formula, case, functional, remark, result
overlayer of atomic carbon on the Sc/Si-terminated (010) surface of ScSi (lattice parameters c < a < b), surface cell area 1.16 nm², rev-vdW-DF2, not checked against measurements; the surface itself rearranges, "mean formation energy per adsorbate (12.0 per nm², against CH4(g) and H2(g)) 2.06 eV"
an adlayer of atomic C on Al-terminated θ-CuAl2(001), 1.46 nm² cell, optB88-vdW//rev-vdW-DF2, not checked against measurements, "mean formation energy per adsorbate (0.7 per nm², against CH4(g) and H2(g)) 1.83 eV"
"H-adsorbed IrSi(011) (Si termination, axis order b < a < c)", surface cell area 1.57 nm², rev-vdW-DF2, not checked against measurements; lies above a mixture of thinner and denser layers in rev-vdW-DF2, "mean formation energy per adsorbate (2.5 per nm², against H2(g)) -0.44 eV"
"(112) facet of tetragonal MoSi₂, Si-terminated, with adsorbed NH₂", surface cell area 1.24 nm², optB88-vdW//rev-vdW-DF2, "not checked against measurements; the surface itself rearranges; may be far too high, as forms that rebuild the surface were set aside", "mean formation energy per adsorbate (16.1 per nm², against NH3(g) and H2(g)) -0.24 eV"
"Pt-adsorbed PtSi(011) (Si termination, axis order b < a < c)", surface cell area 1.58 nm², RPBE//rev-vdW-DF2, not checked against measurements; the surface itself rearranges; at best metastable in rev-vdW-DF2; lies above a mixture of thinner and denser layers in rev-vdW-DF2, "mean formation energy per adsorbate (5.1 per nm², against Pt(s)) 0.00 eV"
Mo(111) slab with a CH₂CHCH₂ adsorbate layer, surface cell area 1.2 nm², rev-vdW-DF2, -, "mean formation energy per adsorbate (0.8 per nm², against CH4(g) and H2(g)) 1.60 eV; mean formation energy per adsorbate (1.7 per nm², against CH4(g) and H2(g)) 1.61 eV; mean formation energy per adsorbate (2.5 per nm², against CH4(g) and H2(g)) 1.62 eV; mean formation energy per adsorbate (3.3 per nm², against CH4(g) and H2(g)) 1.62 eV; mean formation energy per adsorbate (4.2 per nm², against CH4(g) and H2(g)) 1.71 eV; mean formation energy per adsorbate (5.0 per nm², against CH4(g) and H2(g)) 1.95 eV"
an adlayer of NH on N/Ti-terminated TiN(100), 1.07 nm² cell, optB88-vdW//rev-vdW-DF2, not checked against measurements; lies above a mixture of thinner and denser layers in rev-vdW-DF2, "mean formation energy per adsorbate (5.6 per nm², against NH3(g) and H2(g)) 0.68 eV"
an adlayer of NH2 on Ni/Si-terminated NiSi(010) (axes b < a < c), 1.16 nm² cell, r²SCAN+rVV10//rev-vdW-DF2, "not checked against measurements; the surface itself rearranges; at best metastable in rev-vdW-DF2; the program warned about an electronic state; may be far too high, as forms that rebuild the surface were set aside", "mean formation energy per adsorbate (13.9 per nm², against NH3(g) and H2(g)) -0.21 eV"